DFT results

- amorphous InGaZnO4 of low density (5.24 g/cm³), O atom (bonded to 2 In and 2 Ga; 3.05 Å from the defect) at interstitial H (charge -1; as H on metal; nearest metals In at 1.7 Å, Ga at 3.1 Å, Ga at 3.5 Å, Zn at 3.7 Å and Ga at 3.7 Å): DFT-r2SCAN (remark: such values missed their lab check; a learned potential made the glass; usually not the lowest form at this charge) ¹⁷O quadrupole coupling constant (C_Q) -2.57 MHz, asymmetry parameter η of the electric field gradient tensor 0.33